TbLuBr3 in Pbam
functional: r2SCAN+rVV10
formation energy from the elements: -1.69 eV/atom

CoAlO3 in P63/mmc, NSP calculation
functional: r2SCAN meta-GGA
formation energy from the elements: -2.25 eV/atom

OsSbAs in Pmn21
functional: r2SCAN+rVV10
formation energy from the elements: -0.16 eV/atom

Ti3W2SbAs9 in C2/m
functional: r2SCAN meta-GGA
formation energy from the elements: -0.42 eV/atom

ZrIrHg in Cmcm
functional: DFT-LDA
formation energy from the elements: -0.51 eV/atom

rutile-type CoO2
functional: r2SCAN meta-GGA
formation energy from the elements: -1.12 eV/atom

Ra3BaSrO(O2)4 in P4/nmm
functional: r2SCAN meta-GGA
formation energy from the elements: -2.11 eV/atom

Na2Pd5AlI2Cl2 in I4/mmm
functional: r2SCAN+rVV10
formation energy from the elements: -0.96 eV/atom

Y6Zr3N8F2 in P-1
functional: r2SCAN+rVV10
formation energy from the elements: -2.19 eV/atom

Ag5AlTe4 in P1
functional: r2SCAN+rVV10
formation energy from the elements: -0.13 eV/atom

B1 ErAs
functional: r2SCAN meta-GGA
formation energy from the elements: -1.80 eV/atom
measured: formation enthalpy -75.6 kcal/mol (NaCl structure)

Mg3Ga8As10 in P3m1
functional: r2SCAN meta-GGA
formation energy from the elements: -0.48 eV/atom